crystal	symmetry	case	functional	remark	result
RuCo4Cu4	I4/mmm	-	PBEsol+DMFT	-	largest lasting moment of a d shell in the paramagnet 1.008 μB; largest instantaneous moment of a d shell 1.664 μB; mass enhancement of the quasiparticles 2.361
NaCl-type indium monophosphide	-	substitutional Fe impurity at the In site (Fe_In), 25% Fe doping	PBEsol+DMFT	-	largest lasting moment of a d shell in the paramagnet 2.794 μB; largest instantaneous moment of a d shell 2.976 μB
Cr₄GeC₂As	#187	-	PBEsol+DMFT	-	largest lasting moment of a d shell in the paramagnet 0.535 μB; largest instantaneous moment of a d shell 2.005 μB
Hf₂NbPd₉	#123	substitutional Zr impurity at the Hf site (Zr_Hf), 1 in every 4 substituted	PBEsol+DMFT	-	largest lasting moment of a d shell in the paramagnet 0.718 μB; largest instantaneous moment of a d shell 1.868 μB
Tb₂Fe₂CSi₂(010)	#12	7.8 Å slab	PBEsol+DMFT	-	largest lasting moment of a d shell in the paramagnet 0.535 μB; largest instantaneous moment of a d shell 1.808 μB; mass enhancement of the quasiparticles 1.341
TaNbC2	P-6m2	Mn substituting for Nb, 1 in 8	PBEsol+DMFT	-	largest lasting moment of a d shell in the paramagnet 3.088 μB; largest instantaneous moment of a d shell 3.362 μB
Pt₅PdCu₆(001)	#10	13.0 Å slab	PBEsol+DMFT	-	largest lasting moment of a d shell in the paramagnet 0.040 μB; largest instantaneous moment of a d shell 0.646 μB; mass enhancement of the quasiparticles 1.004
NiAs-type aluminum monophosphide	#194	substitutional Pd impurity at the Al site (Pd_Al), 1 in every 24 substituted	PBEsol+DMFT	-	largest lasting moment of a d shell in the paramagnet 0.020 μB; largest instantaneous moment of a d shell 0.863 μB
BaAg₂VS₄	#23	neutral vacant vanadium site (Va_V), 32 atoms/cell	PBEsol+DMFT	-	largest lasting moment of a d shell in the paramagnet 1.033 μB; largest instantaneous moment of a d shell 1.937 μB
PbBi3Fe3TiO12	P1	neutral O vacancy (site 10 of 12), 40-atom cell	PBEsol+DMFT	not the ground state	largest lasting moment of a d shell in the paramagnet 4.727 μB; largest instantaneous moment of a d shell 4.753 μB
Mg3RhGa2	Immm	-	PBEsol+DMFT	-	largest lasting moment of a d shell in the paramagnet 0.069 μB; largest instantaneous moment of a d shell 1.048 μB; mass enhancement of the quasiparticles 1.042
YRu4Sn6	I-42m	-	PBEsol+DMFT	-	largest lasting moment of a d shell in the paramagnet 0.070 μB; largest instantaneous moment of a d shell 1.446 μB; mass enhancement of the quasiparticles 1.115
ZrNi2Al5	I4/mmm	(100) surface, 4.0 Å film	PBEsol+DMFT	-	largest lasting moment of a d shell in the paramagnet 0.047 μB; largest instantaneous moment of a d shell 0.934 μB; mass enhancement of the quasiparticles 1.061
MgCr₂Te₄	#141	substitutional Ti impurity at the Cr site (Ti_Cr), 1 in every 8 substituted	PBEsol+DMFT	-	largest lasting moment of a d shell in the paramagnet 3.378 μB; largest instantaneous moment of a d shell 3.574 μB
Zr₂FePd₉	#123	neutral vacant Pd site (Va_Pd) (site 2 of 4), 24 atoms/cell	PBEsol+DMFT	-	largest lasting moment of a d shell in the paramagnet 2.960 μB; largest instantaneous moment of a d shell 3.043 μB
FePt₅	#189	-	PBEsol+DMFT	-	largest lasting moment of a d shell in the paramagnet 2.973 μB; largest instantaneous moment of a d shell 3.100 μB